Computed values

otherwise clean InN(10-10) surface, reaction Mg(C5H5)2(g) + NH2* → NH(MgC5H5)* + C5H6(g) (exchange with a surface group; the two bonds swap partners) at a surface In atom, a neighbouring N bears H, 1.61 nm² cell; RPBE//r2SCAN+rVV10 (remark: not checked against measurements; the surface rearranged as it relaxed); reaction energy after desorption of the gaseous product, relative to the separated reactants: 0.10 eV; energy of the adsorbed products relative to the separated reactants, before desorption: 0.14 eV; desorption energy of the volatile product: -0.04 eV